| compound | symmetry | theory | energy of formation [eV per atom] |
|---|---|---|---|
| MgSn2S2Se | I4/mmm, No. 139 | DFT-PBEsol | -0.71 |